At the HSE06 hybrid DFT level, Ga on Zr's site next to Sc on Zr's site in monoclinic ZrO2 (P21/c) (charge -1, spin 1/2, about C1 symmetry, nucleus: Sc with 7 O at 2.06 to 2.29 Å, part of the defect, 2.29 Å from the atom with the most spin) (remark: transition-metal guests' couplings missed their lab check; this charge is never the stable one) shows a smallest-magnitude principal value of the ⁴⁵Sc hyperfine tensor of -10.1 MHz, a scandium-45 principal hyperfine parameter of second-largest magnitude of -11.0 MHz, a scandium-45 principal hyperfine parameter of greatest magnitude of -11.2 MHz and a ⁴⁵Sc hyperfine A_iso (core-polarization term) of 1.08 MHz.